At the full matrix elements in PBEsol, on HSE06's bands level, Ba2PCl (R-3m, no. 166) (carriers: holes) shows a hole mobility μ_h (full matrix elements) of 1 cm²/Vs.